Calculated properties

loss of one F atom from adsorbed AlF3 to the Al/Co-terminated CoAl(110) surface, leaving AlF2* and F*
functional: harmonic transition-state theory on RPBE//rev-vdW-DF2
base-10 logarithm of the forward reaction rate constant in s⁻¹ at 200 °C: 5.8
base-10 logarithm of the forward reaction rate constant in s⁻¹ at 300 °C: 7.1
base-10 logarithm of the forward reaction rate constant in s⁻¹ at 400 °C: 8.0
log10 k_b (s⁻¹ per site, unit coverages) at 300 °C: 11.4
log10 of the probability of reaction per surface impingement from the gas at 300 °C: -0.1

indium gallium zinc oxide (InGaZnO4) (space group P2/m), vacancy–vacancy defect pair (V_O–V_Zn), cation-ordered model, O sublattice site surrounded by 2 Ga + 2 Zn at 1.99 Å on average, spin moment 0 μB at charge +2 and 1 μB at charge +1, higher-energy local minimum at charge +2
functional: HISS
remark: may be a broken-symmetry spin state; one charge is never the lowest (negative U)
ΔQ (+2/+1): 5.82 amu^½ Å
largest atom displacement on changing charge state, +2/+1: 0.30 angstrom

Σ3 (111)[1-10] symmetric tilt grain boundary in CsCl-type RuAl
functional: DFT-PBEsol
remark: not checked against measurements
grain boundary formation energy: 1.539 J m-2

SiH3Cl* dissociation to SiH2Cl* + H* over Ti-precovered (17.6 nm⁻²), Si-terminated C54-TiSi2(111), supercell area of 1.36 nm²
functional: RPBE//rev-vdW-DF2
remark: the program warned about an electronic state; the path may rise further; only an estimate, as no saddle converged; a reactant or product has no intact minimum; further bonds break past the saddle
E_TS relative to the gas-phase reactant: -0.07 eV